First-principles data

| Formula | Symmetry | Theory | Remark | E_f [eV per atom] |
|---|---|---|---|---|
| Hf₄SnC₂Se | P-6m2 | HSE06 hybrid DFT | - | -1.08 |
| In₅N₃P₂ | R-3m | DFT-LDA | doubtful: it includes the strain energy of another functional's geometry | 0.02 |